PBEsol ΔSCF on r2SCAN+rVV10 geometries gives a Ta atom (in C8H24N4Ta; bonded to 4 N, and to O of the surface) of the adsorbed product of the step O-H* + Ta(NMe2)5 → O-Ta(NMe2)4* + HNMe2 on hydroxylated bixbyite In2O3(111), with 3.4 bridging OH per nm² (coverage 0.56 per nm²) (remark: not checked against measurements; the product may have lower forms; less sure for a transition metal in a compound) a core-level Ta 4f7/2 binding-energy shift (relative to Ta bonded to 5 N in gaseous Ta(NMe2)5) of -0.02 eV.
HSE06 ΔSCF on r2SCAN+rVV10 geometries gives a Ta atom (in C8H24N4Ta; bonded to 4 N, and to 2 O of the surface) of the adsorbed product of the step O-H* + Ta(NMe2)5 → O-Ta(NMe2)4* + HNMe2 on (-111) face of monoclinic-phase HfO2 hydroxylated to 2.3 terminal and 2.3 bridging OH nm⁻² with 2.3 coadsorbed H2O nm⁻² (0.76 nm⁻² coverage) (remark: not checked against measurements; the product may have lower forms; less sure for a transition metal in a compound) a core-level Ta 4f7/2 binding-energy shift (relative to Ta bonded to 5 N in gaseous Ta(NMe2)5) of 0.90 eV.